Computed values

ordered Mg0.5Cd0.5Se [#160], keeping the MgZnSe2 lattice
functional: PBEsol
mean distance to the nearest neighbour: 2.489 Å
mean distance from the Cd site to its 4 nearest neighbours: 2.543 Å

Sr2ZrRuO6 [#12], +3% uniaxial deformation along [100], cell otherwise fixed
functional: PBE
mean distance to the nearest neighbour: 2.142 Å
shortest distance from O to its first shell of neighbours: 2.010 Å
longest distance from O to its first shell of neighbours: 2.125 Å

SnSi5 [#164], keeping the GeSi5 lattice
functional: PBEsol
mean distance to the nearest neighbour: 2.330 Å
mean distance from the Sn site to its 4 nearest neighbours: 2.473 Å

CdI2-type iron(II) bromide, keeping the CoBr2 lattice
functional: rev-vdW-DF2
mean distance to the nearest neighbour: 2.599 Å
mean distance from the Fe site to its 6 nearest neighbours: 2.599 Å